GGA-PBEsol run on VNbO4 (space group P21/m) finished: total magnetic moment per atom = 0.33 μB/atom
GGA-PBEsol run on tetragonal Mn5B2Ga (space group I4/mcm, tetragonal) finished: total magnetic moment per atom = 0.82 μB/atom
r²SCAN run on La3TiAl2O9 (space group P-3m1), at 12 GPa finished: total magnetic moment per atom = 0.07 μB/atom
GGA-PBEsol run on orthorhombic CaVS3 (space group Cmc2_1, orthorhombic) finished: total magnetic moment per atom = 0.11 μB/atom
r²SCAN run on TiCo5 (space group F-43m), +0.75% biaxial strain in the (001) plane (remark: doubtful) finished: total magnetic moment per atom = 1.26 μB/atom
GGA-PBEsol run on orthorhombic Fe3Pd2Ni (space group Imma, orthorhombic), biaxially strained by +1.6% in the (001) plane, cell otherwise fixed finished: total magnetic moment per atom = 1.64 μB/atom
r²SCAN+SOC run on cubic Co (space group Im-3m, cubic) finished: total magnetic moment per atom = 1.93 μB/atom; vs lab value: saturation moment per atom = 1.41 μB (bcc)
DFT-LDA run on Pt4NiHg (space group P4/mmm), on the lattice of Pt4NiZn finished: total magnetic moment per atom = 0.08 μB/atom
DFT-LDA run on cubic Ir3Ga (space group Fm-3m, cubic) finished: total magnetic moment per atom = 0.00 μB/atom
N12 run on tetragonal CuNi2VS4 (space group P-42m, tetragonal) finished: total magnetic moment per atom = 0.20 μB/atom
r²SCAN run on rhombohedral Y2MnZrS6 (space group R3, rhombohedral), (10-10)-plane biaxial strain: -1.6% finished: total magnetic moment per atom = 0.50 μB/atom
PBEsol+U run on tetragonal SmNiRuGe2 (space group I-4m2, tetragonal), pressure: 4.5 GPa finished: total magnetic moment per atom = 1.21 μB/atom